Calculated properties

the reaction Rh(MeCp)(chd)* → Rh(cyclo[C(CH2)CHCHCHCH])(chd)* + H* on Rh(111) precovered with 7.6 O per nm², 1.57 nm² cell, chd: 1,3-cyclohexadiene | harmonic transition-state theory on optB88-vdW//rev-vdW-DF2 (remark: the same calculation in rev-vdW-DF2 missed its lab check on clean surfaces' barriers; includes a transfer of charge that depends on the cell, and is probably overstated; the layer has a lower arrangement that the search missed; the barrier may be too high, as the path starts above the reactants' lowest state; the layer rearranges into a higher form than its reference, and a lower one may exist; the search may have missed a lower arrangement of the layer; may be too fast, as any rise to the separated fragments isn't counted) | log10 k$_{fwd}$ (s⁻¹) at 200 °C 1.1 | log10 k$_{fwd}$ (s⁻¹) at 300 °C 3.0 | log10 k$_{fwd}$ (s⁻¹) at 400 °C 4.4
reaction Ir(EtCp)(chd)* → Ir(chd)* + (EtCp)* on Ir(211) precovered with 1.6 (EtCp) per nm², 1.82 nm² cell, chd: 1,3-cyclohexadiene | harmonic transition-state theory on RPBE//rev-vdW-DF2 (remark: an adsorbate's ring lies on the surface, and has nearly left its metal; the barrier may be far too high, as the path may not begin at the reactant's lowest pose; may be too fast, as any rise to the separated fragments isn't counted; the reactant is unbound in this method, so this means little) | log10 k$_{fwd}$ (s⁻¹) at 200 °C 4.5 | log10 k$_{fwd}$ (s⁻¹) at 300 °C 6.1 | log10 k$_{fwd}$ (s⁻¹) at 400 °C 7.2